cristobalite-type BAsO4 (I-4), (100) surface; DFT (r2SCAN); ionization potential: 9.04 eV
InGe₂Sb (I4̄2d); r2SCAN+rVV10; formation energy: 0.08 eV per atom
Pd6Te (R-3m), (01-12) surface; r2SCAN+rVV10; surface energy: 1.54 J/m²
double perovskite NaLa₂TaO₆; DFT (r2SCAN); bulk modulus: 109 GPa
OsGa₃ (111) surface (P4₂/mnm); r2SCAN+rVV10; surface energy: 1.64 J/m²
BaCaBi₃ (110) surface (Pnna); r2SCAN+rVV10; surface energy: 0.53 J/m²
ZnAl₂ (P3̄m1); r2SCAN+D4; volume: 15.3 Å³ per atom
La₂SbTe₃ (001) surface (P4̄m2); r2SCAN+rVV10; surface energy: 0.49 J/m²
BiInTe (201) surface (Pnma); DFT (r2SCAN) (remark: may be polar); surface energy: 0.38 J/m²
gamma-indium(III) selenide; r2SCANh; computed least direct gap: 2.11 eV; computed band gap with spin-orbit coupling: 2.02 eV; density: 5.21 g/cm³; energy above competing phases: -23 meV/atom [experimental value: band gap 1.81 eV (γ); In2Se3 (hexagonal): density 5.8 g/cm³ (298 K)]
Rb₂SrBr₄ (Cmce); DFT (r2SCAN); electronic permittivity by r2SCAN: 2.47
strontium pyrotantalate (Cmcm); an optimally tuned hybrid (PBE-based, with a spin-orbit correction); computed excess of the least direct gap over the band gap, by the optimally tuned hybrid: 0.00 eV
HfTaSi (010) surface (Fmmm); DFT (r2SCAN); surface energy: 2.92 J/m²
GdCuSi (P6₃/mmc); DFT (r2SCAN); formation energy: -0.68 eV per atom
B1 gallium nitride, start: r²SCAN; G₀W₀@r2SCAN; least direct gap by G0W0 from r2SCAN: 4.33 eV; excess of the least direct gap over the band gap by G0W0 from r2SCAN: 2.30 eV [experimental value: GaN (P63mc): band gap 3.39 eV (300 K)]
Sr2CaWO6 (I4/m), (110) surface; DFT (r2SCAN) (remark: from the mean of two faces 0.9 eV apart; about 1.1 eV more on a face of like energy; the crystal distorts in a learned potential); semilocal ionisation energy: 5.59 eV; semilocal electron affinity: 2.09 eV
Y₃BiO₆ (R3̄); hybrid DFT (HSE06); volume: 15.4 Å³ per atom
ordered Mg₀.₇₅Zn₀.₂₅Te (P4̄3m); DFT (r2SCAN); density: 4.16 g/cm³; energy above competing phases: 14 meV/atom; cohesive energy: 2.88 eV/atom
D0a NbNi₃; r2SCAN+rVV10; shear modulus: 87 GPa; Young's modulus: 233 GPa
Rb₄CaBr₆ (R3̄c); DFT (r2SCAN); shear modulus: 8 GPa; Young's modulus: 20 GPa
Sr₃Ga₂O₆ (R3̄m); r2SCAN+U; computed least direct gap: 3.48 eV
CaSnTeO₆ (P312); G₀W₀@r2SCAN (with r2SCAN's spin-orbit coupling added); computed least direct gap by G0W0 with spin-orbit coupling: 5.76 eV; computed excess of the least direct gap over the band gap by G0W0 with spin-orbit coupling: 0.31 eV
palmierite-type strontium orthovanadate (101̄1) surface; r2SCAN+rVV10 (remark: about 2.0 eV more on a face of like energy; the crystal distorts in a learned potential); semilocal electron affinity: 1.19 eV; semilocal ionisation energy: 5.30 eV
LaNd₃Ga₄O₁₂ (121) surface (Pm); DFT (r2SCAN); surface energy: 1.33 J/m²
WRh5 (Cmmm), interstitial Co; DFT (r2SCAN); binding energy of one added Co atom: -4.08 eV; volume that one added Co atom takes up: 19.4 Å³; change of the cell's net moment with one Co atom added: 1.75 μB
LiBeBO₃ (P1̄); r2SCAN+rVV10; net magnetic moment: 0.00 μB per atom
TaFeAs (Pnma); DFT (r2SCAN); volume: 13.9 Å³ per atom
Zr4AlN2 (Cmcm), (110) surface; DFT (r2SCAN); work function: 2.97 eV
MoAl₃₁Bi₁₆Sb₁₆ (C2); r2SCAN+rVV10; formation energy: -0.05 eV per atom
PbGe3Se4 (Pm), neutral Ge vacancy; r2SCAN+rVV10; change of the net moment by a vacancy: 0.00 μB
Ba₃SbP (P2₁/c), start: r²SCAN; GW (G₀W₀@r2SCAN); computed band gap: 1.39 eV
BaNi₂(AsO₄)₂ (R3̄); r2SCAN+U+rVV10; shear modulus: 48 GPa; Young's modulus: 120 GPa